Within r2SCAN+rVV10, LiPt₂ (P-3m1) is found to have a ΔE vs. competing phases of 140 meV per atom and an electronic density of states at the Fermi level N(EF) of 0.45 per eV per atom.
Ca₁₅Mg₆Sb₄As₂S₁₂ (C2/m) was studied in r2SCAN+rVV10, where its ΔE vs. competing phases equals 77 meV per atom.